Q: What does revTPSS give for BaSrHfTiO6 (F-43m, cubic) (ε_biax = +3.6% in the (110) plane)?
A: The computed min. direct gap is 2.405 eV.

Task: estimate the DFT-HSE06 result for SnGeSi2O8 (Imm2, orthorhombic) (+2% equibiaxial strain in (010), other strain components zero).
Answer: computed min. direct gap 3.918 eV

Task: estimate the DFT (LDA) result for ScGe2TaO6 (Fm-3m).
Answer: computed min. direct gap 1.720 eV

Task: estimate the HSE06@PBE result for ordered CdSe0.5Te0.5 (P3m1, trigonal).
Answer: computed min. direct gap 1.003 eV